DFT results

Mg₃Rh₃Sb (R-3m) | r2SCAN | ΔH_f: -0.6 eV per atom